Compound, Symmetry, System, Method, Specific surface energy [J/m^2]
magnesium sulfide MgS₂, Pa3̄, "(001) slab, t_film = 15.2 Å", PET-MAD-S 1.6 (machine-learned potential), 0.46